{"formula": "Li6NSb", "sg": "P-6m2, No. 187", "xc": "RPBE", "calculated smallest direct gap [eV]": 0.299}
{"formula": "MoSe2", "case": "free-standing 2D crystal", "xc": "optB86b-vdW", "calculated smallest direct gap [eV]": 1.518}
{"formula": "TiSiO4", "sg": "C2, No. 5", "case": "+1.5% biaxial strain in (001), no Poisson relaxation", "xc": "LDA", "calculated smallest direct gap [eV]": 3.567}
{"formula": "ScGe2SbTe5", "sg": "P3m1, No. 156", "case": "+2.4% uniaxial deformation along [11-20]", "xc": "rev-vdW-DF2", "calculated smallest direct gap [eV]": 0.356}